Within r2SCAN meta-GGA, NpCr2Si2 (I4/mmm, #139) is found to have a 6d-projected electron count per Np site in the occupied bands of 2.7, a normalized first moment of the occupied Np 6d projected density of states about E_F of -2.83 eV, a 5f-projected electron count per Np site in the occupied bands of 4.0, a normalized first moment of the occupied Np 5f projected density of states about E_F of -1.10 eV, a 3d-projected electron count per Cr site in the occupied bands of 5.0 and a normalized first moment of the occupied Cr 3d projected density of states about E_F of -2.06 eV. Within r2SCAN+rVV10, Rb2LiSbCl6 (Fm-3m, #225) is found to have a 4p-projected electron count per Rb site in the occupied bands of 6.0, a centre of gravity of the occupied Rb 4p states with respect to the top of the valence band of -9.91 eV, a 5s-projected electron count per Sb site in the occupied bands of 2.0, a centre of gravity of the occupied Sb 5s states with respect to the top of the valence band of -7.11 eV, a 5p-projected electron count per Sb site in the occupied bands of 1.9 and a 3p-projected electron count per Cl site in the occupied bands of 5.6. La8O3N4 (C2/m, #12) was studied in r2SCAN meta-GGA, where its 5d-projected electron count per La site in the occupied bands equals 1.6, its normalized first moment of the occupied La 5d projected density of states about E_F equals -2.54 eV, its 4f-projected electron count per La site in the occupied bands equals 0.2, its normalized first moment of the occupied La 4f projected density of states about E_F equals -2.57 eV, its 2p-projected electron count per O site in the occupied bands equals 4.8 and its normalized first moment of the occupied O 2p projected density of states about E_F equals -4.86 eV. Within r2SCAN+rVV10, Tl2PbSnCl6 (P21/c, #14) is found to have a 5s-projected electron count per Sn site in the occupied bands of 1.9, a centre of gravity of the occupied Sn 5s states with respect to the top of the valence band of -5.01 eV, a 5p-projected electron count per Sn site in the occupied bands of 1.3, a 3p-projected electron count per Cl site in the occupied bands of 5.4 and a centre of gravity of the occupied Cl 3p states with respect to the top of the valence band of -3.09 eV. Sc2Mg2Hf (I4/mmm, #139) was studied in r2SCAN meta-GGA, where its 3d-projected electron count per Sc site in the occupied bands equals 1.9, its normalized first moment of the occupied Sc 3d projected density of states about E_F equals -1.09 eV, its 5d-projected electron count per Hf site in the occupied bands equals 3.2 and its normalized first moment of the occupied Hf 5d projected density of states about E_F equals -1.18 eV. C2H8N4O4S2 (P-1, #2) was studied in r2SCAN+rVV10, where its 2p-projected electron count per C site in the occupied bands equals 1.8, its centre of gravity of the occupied C 2p states with respect to the top of the valence band equals -6.78 eV, its 1s-projected electron count per H site in the occupied bands equals 0.4, its centre of gravity of the occupied H 1s states with respect to the top of the valence band equals -8.55 eV, its 2p-projected electron count per O site in the occupied bands equals 4.9 and its centre of gravity of the occupied O 2p states with respect to the top of the valence band equals -4.42 eV. C38H16Cl8O4S4 (P-1, #2) was studied in r2SCAN+rVV10, where its 3p-projected electron count per S site in the occupied bands equals 3.7, its centre of gravity of the occupied S 3p states with respect to the top of the valence band equals -5.13 eV, its 3p-projected electron count per Cl site in the occupied bands equals 5.0 and its centre of gravity of the occupied Cl 3p states with respect to the top of the valence band equals -4.64 eV. Within r2SCAN meta-GGA, La3In2Al2 (C2/m, #12) is found to have a 5p-projected electron count per In site in the occupied bands of 2.1, a normalized first moment of the occupied In 5p projected density of states about E_F of -1.44 eV, a 3p-projected electron count per Al site in the occupied bands of 2.2 and a normalized first moment of the occupied Al 3p projected density of states about E_F of -2.01 eV.